Computed values

At the HSE06-D3(BJ)//r2SCAN+rVV10 with a ωB97M-V cluster correction level, the etch step (*Ge)GeCl3 + Br(g) → *Ge• + GeBrCl3(g) (Br• breaking the last Ge-Ge back bond; once the site has reacted with 2 Cl2) on Ge(100)-(2×1):Cl with one Cl on each dimer atom (A = 1.28 nm² per surface cell) (remark: not checked against measurements; includes the strain of a crowded layer; without the halogen atom's spin-orbit coupling) shows an adsorption energy before reaction (negative if bound) of -0.19 eV.

According to RPBE//r2SCAN+rVV10, the etch step (*N)2SiF2 + HF(g) → (*N)SiF3 + *NH (HF breaking the Si-N back bond; once the site has reacted with 1 HF) on amorphous Si3N4 functionalized with NH2 (4.3/nm²) and NH (4.3/nm²) (1.16 nm² slab cell, reaction at the Si with starting bonds of 1.59 and 1.61 Å to F and 1.73 and 1.75 Å to N, of which the 1.73 Å one is cleaved) (remark: not checked against measurements; a proton is already shared or passed in the adsorbed state; one patch of a glass that a learned potential made; one site of one small amorphous model; the surface is metastable, as it has a lower form) has a reactant adsorption energy (negative if bound) of -0.36 eV.

According to RPBE//r2SCAN+rVV10, the reaction Ga(CH3)3(g) → Ga(CH3)2* + CH3* (dissociative adsorption) at two top atoms that face each other across a trough (bare Si and bare Si) on otherwise H-covered Si(110) (1.25 nm² cell) (remark: not checked against measurements) has an adsorption energy before reaction (negative if bound) of 0.24 eV and a reaction energy with the separated reactants as the zero of energy, to the product of -1.88 eV.

According to r2SCAN+rVV10, the reaction O-SiH3* + HCOOH → O-SiH2(O2CH)* + H2 (co-reactant's ligand exchange; following O-H* + SiH3(NiPr2) → O-SiH3* + HNiPr2; the grafted Si is bonded to one O of the surface) on α-cristobalite SiO2(101) with a single-silanol surface concentration of 4.9 × 10¹⁴ cm⁻² (lateral cell size 1.63 nm²) (remark: not checked against measurements) has a reactant adsorption energy (negative if bound) of -0.78 eV, a reaction energy from separated reactants to separated products of -0.91 eV, a net energy change from isolated reactants to isolated products at the most favorable site examined of -1.28 eV, an energy of the adsorbed products relative to the separated reactants, prior to desorption of -0.95 eV and an energy required to desorb the gaseous product of 0.04 eV.